{"compound": "CaCuSn₃", "space_group": "Cmmm, #65", "system": "(001) surface, CaSn termination above CuSn₂ and, on the other side, CuSn₂ termination above CaSn", "method": "r2SCAN", "average surface energy [J m-2]": 0.69, "mean tensile surface stress τ (in-plane average) [N/m]": 0.9}
{"compound": "ordered GeTe₀.₅S₀.₅", "space_group": "P2₁/m, #11", "system": "(001) surface, Te termination above Ge and, on the other side, S termination above Ge", "method": "r2SCAN", "average surface energy [J m-2]": 0.15, "mean tensile surface stress τ (in-plane average) [N/m]": 0.3}
{"compound": "Ca₄P₂Te", "space_group": "I4̄2d, #122", "system": "(110) surface, a half layer of Te termination above Ca", "method": "r²SCAN+rVV10", "average surface energy [J m-2]": 0.92, "unoccupied surface-state position below the conduction band edge [eV]": 0.82, "mean tensile surface stress τ (in-plane average) [N/m]": -0.4}
{"compound": "D022 hafnium trialuminide", "system": "(101) surface, Al termination above Al and Hf and, on the other side, Al termination above Hf", "method": "r2SCAN", "average surface energy [J m-2]": 1.87, "mean tensile surface stress τ (in-plane average) [N/m]": 1.4}
{"compound": "ordered BaSe₀.₈S₀.₂", "space_group": "Immm, #71", "system": "(001) surface, a half layer of BaSe termination above BaS and, on the other side, a half layer of BaSe termination above BaSe, BaSe and BaSe", "method": "r²SCAN+rVV10", "average surface energy [J m-2]": 0.66, "filled surface-state position with respect to the VB maximum [eV]": 0.22, "mean tensile surface stress τ (in-plane average) [N/m]": 0.4}
{"compound": "ZnGaON", "space_group": "Pmc21", "system": "(011) surface, ending in half a plane of O over Ga and, on the other side, ending in half a plane of O over Zn and O", "method": "r2SCAN", "average surface energy [J m-2]": 1.98, "mean tensile surface stress τ (in-plane average) [N/m]": -1.1}
{"compound": "VGa", "space_group": "P4/mmm, #123", "system": "(001) surface, Ga termination above V and, on the other side, V termination above Ga", "method": "r2SCAN", "average surface energy [J m-2]": 2.28, "mean tensile surface stress τ (in-plane average) [N/m]": 1.7}
{"compound": "Gd₃ZnO", "space_group": "Pm3̄m, #221", "system": "(100) surface, GdZn termination above Gd₂O and, on the other side, Gd₂O termination above GdZn", "method": "r2SCAN", "average surface energy [J m-2]": 0.98, "mean tensile surface stress τ (in-plane average) [N/m]": 1.0}
{"compound": "CuHgSCl", "space_group": "Pmma", "system": "(010) surface, ending in HgS over CuCl and, on the other side, ending in CuCl over HgS", "method": "r²SCAN+rVV10", "average surface energy [J m-2]": 0.35, "mean tensile surface stress τ (in-plane average) [N/m]": 0.3}
{"compound": "thiospinel CuTi2S4", "space_group": "Fd-3m", "system": "(111) surface, ending in Ti over Cu and, on the other side, ending in Cu over 4 S", "method": "r2SCAN", "average surface energy [J m-2]": 0.85, "mean tensile surface stress τ (in-plane average) [N/m]": -1.0}
{"compound": "Mg2RhPt", "space_group": "Fm-3m", "system": "(100) surface, ending in RhPt over 2 Mg and, on the other side, ending in 2 Mg over RhPt", "method": "r2SCAN", "average surface energy [J m-2]": 1.98, "mean tensile surface stress τ (in-plane average) [N/m]": 0.7}
{"compound": "Ca2Ir2InSn3", "space_group": "Cm", "system": "(001) surface, ending in Sn over CaIr and In and, on the other side, ending in Sn over CaIr and Sn", "method": "r2SCAN", "average surface energy [J m-2]": 0.97, "mean tensile surface stress τ (in-plane average) [N/m]": 0.8}
{"compound": "Bi10O12(SeO4)3", "space_group": "C2", "system": "(100) surface, ending in O over Bi and, on the other side, ending in BiO over O", "method": "r2SCAN", "average surface energy [J m-2]": 0.44, "filled surface-state position with respect to the VB maximum [eV]": 0.19, "mean tensile surface stress τ (in-plane average) [N/m]": -0.3}
{"compound": "Y2Cr2Si2C", "space_group": "C2/m", "system": "(20-1) surface, ending in Y over C and, on the other side, ending in Cr over Si", "method": "r2SCAN", "average surface energy [J m-2]": 2.19, "mean tensile surface stress τ (in-plane average) [N/m]": 0.9}
{"compound": "Fe8N", "space_group": "I4/mmm", "system": "(001) surface, ending in Fe over 2 Fe and, on the other side, ending in Fe4N over Fe", "method": "r2SCAN", "average surface energy [J m-2]": 2.40, "mean tensile surface stress τ (in-plane average) [N/m]": 2.6}
{"compound": "GdCoC", "space_group": "P4₂/mmc, #131", "system": "(101) surface, Co termination above Gd and, on the other side, Gd termination above CoC₂", "method": "r2SCAN", "average surface energy [J m-2]": 1.77, "mean tensile surface stress τ (in-plane average) [N/m]": 1.3}
{"compound": "ScZr2Ru3", "space_group": "P4/mmm", "system": "(100) surface, ending in ScZr2 over 3 Ru and, on the other side, ending in 3 Ru over ScZr2", "method": "r2SCAN", "average surface energy [J m-2]": 2.84, "mean tensile surface stress τ (in-plane average) [N/m]": 1.2}
{"compound": "Mg₃Ga₂S₆", "space_group": "R3, #146", "system": "(112̄0) surface, Ga₂S₃ termination above S and, on the other side, MgS₂ termination above 2 Mg", "method": "r2SCAN", "average surface energy [J m-2]": 0.51, "filled surface-state position with respect to the VB maximum [eV]": 0.34, "mean tensile surface stress τ (in-plane average) [N/m]": 0.3}
{"compound": "Nb2Pt3", "space_group": "Immm", "system": "(011) surface, ending in Pt over Pt and Nb and, on the other side, ending in Pt over Nb", "method": "r2SCAN", "average surface energy [J m-2]": 2.69, "mean tensile surface stress τ (in-plane average) [N/m]": 2.9}
{"compound": "alpha-tungsten monoboride", "space_group": "I4₁/amd, #141", "system": "(101) surface, B termination above B and, on the other side, W termination above B", "method": "r2SCAN", "average surface energy [J m-2]": 3.68, "mean tensile surface stress τ (in-plane average) [N/m]": 4.3}
{"compound": "YMnRuSi₂", "space_group": "I4̄m2, #119", "system": "(101) surface, Mn termination above Si and, on the other side, Y termination above Ru", "method": "r2SCAN", "average surface energy [J m-2]": 2.09, "mean tensile surface stress τ (in-plane average) [N/m]": 0.8}
{"compound": "ordered Y₃SiTe₀.₅Se₁.₅", "space_group": "C2/m, #12", "system": "(001) surface, Te termination above Y and, on the other side, Y termination above Se", "method": "r²SCAN+rVV10", "average surface energy [J m-2]": 1.16, "mean tensile surface stress τ (in-plane average) [N/m]": 0.7}
{"compound": "Fe₂MnGa", "space_group": "I4/mmm, #139", "system": "(001) surface, MnGa termination above 2 Fe and, on the other side, 2 Fe termination above MnGa", "method": "r2SCAN", "average surface energy [J m-2]": 1.98, "mean tensile surface stress τ (in-plane average) [N/m]": 1.5}
{"compound": "Fe₃Ir", "space_group": "P4/mmm, #123", "system": "(110) surface, FeIr termination above 2 Fe and, on the other side, 2 Fe termination above FeIr", "method": "r2SCAN", "average surface energy [J m-2]": 2.76, "mean tensile surface stress τ (in-plane average) [N/m]": 2.6}